TASK gives CsCl-type AgZn (remark: not checked against measurements) a ballistic conductance per unit area across the (001) plane of 0.924 ×10¹⁵ S/m², a ballistic conductance per unit area across the (110) plane of 0.902 ×10¹⁵ S/m², a ballistic conductance per unit area across the (111) plane of 0.957 ×10¹⁵ S/m² and an average Sharvin conductance per unit area over all plane orientations of 0.924 ×10¹⁵ S/m².
transition-state theory with Eckart tunneling on PW6B95-D3(BJ)//ωB97X-D3(BJ) gives the vapor-phase ligand metathesis of MoO2Cl2 with SiH(CH3)3 giving MoH(O)2Cl and SiCl(CH3)3 (remark: not checked against measurements) a log10(k_∞/cm³ molecule⁻¹ s⁻¹) at 100 °C of -25.5, a log10(k_∞/cm³ molecule⁻¹ s⁻¹) at 200 °C of -23.3, a log10(k_∞/cm³ molecule⁻¹ s⁻¹) at 300 °C of -21.8 and a log10(k_∞/cm³ molecule⁻¹ s⁻¹) at 400 °C of -20.7.
r2SCAN molecular dynamics predicts that one impact of a neutral 5 eV Cl atom on fluorinated (-111) surface of monoclinic HfO2 with 18.3 fluorine atoms per square nanometer (θ = 0° from the surface normal, impact parameter b = 1.14 Å (F, height 1.0 Å) and 1.30 Å (Hf, depth 0.5 Å), T_slab = 0 K, depth = 0 at the topmost host atom, negative above) (remark: the total energy wasn't well conserved; one trajectory, not a mean) has a substrate kinetic energy E_k at 1.3 fs of 0.00 eV, a substrate kinetic energy E_k at 13.3 fs of 0.00 eV, a substrate kinetic energy E_k at 25.4 fs of 0.02 eV, a substrate kinetic energy E_k at 36.8 fs of 0.53 eV, a substrate kinetic energy E_k at 39 fs of 0.78 eV and a substrate kinetic energy E_k at 60.8 fs of 1.57 eV.
scalar-relativistic r2SCAN gives an isolated Ne⁰–Y⁰ atom pair (Φ = V/V_C, with V_C the bare-nucleus Coulomb repulsion, lowest electronic state found) (remark: not checked against measurements) a screening function Φ(R = 1.1 Å) of 0.00895, a screening function Φ(R = 1.2 Å) of 0.00661, a screening function Φ(R = 1.3 Å) of 0.00482, a screening function Φ(R = 1.4 Å) of 0.00345, a screening function Φ(R = 1.5 Å) of 0.00244 and a screening function Φ(R = 1.6 Å) of 0.00171.
ωB97M-V//ωB97X-D3(BJ) predicts that the gas-phase reaction Ru(tmm)(CO)2 + Si(NH2)(OSiH3)3 → RuH(NHSi(OSiH3)3)(tmm)(CO)2 (second reactant: a molecular model of an amino group on oxide; surface modeled: silicon oxynitride; tmm: trimethylenemethane) (remark: not checked against measurements; the pair has a much lower bound form, so the molecule may stay on the site instead; a species has a lower, rearranged form; a species is a high-lying triplet, not what would really form) has a H(products) − H(reactants) at 298 K of 141.7 kJ/mol, a ΔG_rxn (100 °C, 1 bar) of 213.8 kJ/mol, a ΔG_rxn (200 °C, 1 bar) of 233.5 kJ/mol, a ΔG_rxn (300 °C, 1 bar) of 252.9 kJ/mol and a ΔG_rxn (400 °C, 1 bar) of 272.2 kJ/mol.
optB88-vdW on rev-vdW-DF2 geometries gives an ordered monolayer of the thiol C12H26S (R-SH → RS* + H*, R = dodecyl, H* on a surface anion) on bare anatase TiO2(101) (3.45 molecules per nm², 2 per cell) (remark: not checked against measurements; protons moved, so the layer isn't quite the equation's product) a monolayer formation energy per molecule from the uncoated substrate and the vapor (negative values favorable) of -2.16 eV.
ωB97X-D3(BJ) predicts that the reactant complex of the gas-phase ligand exchange MoO2Br2 + AlH3 → MoH(O)2Br + AlH2Br (singlet) has a d(Mo–Br) for the bond broken by the reaction of 2.38 Å, a Mayer bond order of the Mo–Br bond broken in the reaction of 1.13, a d(Al–H) for the bond broken by the reaction of 1.67 Å, a Mayer bond order of the Al–H bond broken in the reaction of 0.57, a r_Mo–H (bond formed during the reaction) of 2.10 Å and a Mayer bond order of the Mo–H bond formed in the reaction of 0.35.
r2SCAN-D4//ωB97X-D3(BJ) gives the gas-phase dissociative ionization e⁻ + Mo(CO)5(N2) → Mo(CO)5⁺ + N2 + 2 e⁻ (remark: not checked against measurements) a thermochemical threshold at 0 K of 9.41 eV.
optB88-vdW//rev-vdW-DF2 predicts that SiCl2SiCl3 on Si-terminated tetragonal MoSi2(112) with 9.7 preadsorbed O atoms per nm² (surface cell area 1.24 nm²) (remark: the same calculation in rev-vdW-DF2 missed its lab check on clean surfaces; the surface itself rearranges; the layer rearranges into a lower form than its reference; the layer has a lower arrangement that the search missed; the search may have missed a lower arrangement of the layer; may include a further rebuilding of the surface) has a formation energy referenced to gas-phase HCl, SiH4 and H2 of -5.53 eV and a shift in adsorption energy vs. the clean surface (positive if weaker) of 0.08 eV.
hybrid DFT (HSE06) gives a Si dangling bond (backed by two Si and one Ge) with N in place of the Si near the interface of HfO2/SiO2 on Si0.75Ge0.25(001) strained to Si (interface 1 (upper (001) face of Si0.75Ge0.25 under SiO2), 0.5 Å into Si0.75Ge0.25) (remark: one site in one model; not checked against measurements) a passivation reaction energy (negative if exothermic) exchanging atoms with N2 molecules and Si (Fermi level at mid-gap of Si0.75Ge0.25) of -0.09 eV.
DFT (r2SCAN) gives an O vacancy near the interface of monoclinic HfO2(001) on amorphous SiO2 (0.6 Å from interface 1 in a-SiO2, coordinated by 1 Hf and 1 Si) (remark: one site in one model; the same calculation in HSE06 missed its lab check) an effective electron correlation energy, U_eff, of the defect in charge state +1 of -1.43 eV, an effective electron correlation energy, U_eff, of the defect in charge state 0 of 2.11 eV and an effective electron correlation energy, U_eff, of the defect in charge state -1 of 0.34 eV.
DD-RSH-CAM predicts that substitutional Cu in diamond-cubic Ge (remark: a further charge may be stable; this method missed its lab check) has a highest thermodynamically stable charge state of 0.00 e.